At the SG4 level, Pb4Sn2SeSTe4 [Cm, monoclinic] shows a mixing energy relative to Pb$_{2}$SnSeTe$_{2}$ and Pb$_{2}$SnSTe$_{2}$ in the P3m1 structure of 0.833 meV/atom.